Simulation summary

DFT (PBEsol) predicts that a single Au adatom on the V(110) surface has a shortest distance to an V atom at the most stable adsorption site of 2.53 Å, a zad − z_top(clean) at the lowest-energy site of 2.00 Å, a Bader charge at the preferred adsorption site of -0.69 e and an abs(μ_spin) on the adatom (Hirshfeld, lowest site) of 0.00 Bohr magnetons.